Simulation summary

Calculations on Zn2SSe (P-4m2) ((110) plane strained biaxially by -0.75%) with DFT (PBE) yield a lowest optical phonon frequency at Γ (imaginary shown as negative) of 78.49 cm^-1, a mean high-frequency relative permittivity of 6.600 and a directionally averaged long-wavelength refractive index of 2.569.
Calculations on a sheet of WS2 (+1% uniaxial strain along a shortest lattice vector) with Stillinger-Weber (force field) yield a lowest optical phonon frequency at Γ (imaginary shown as negative) of 276.4 cm^-1.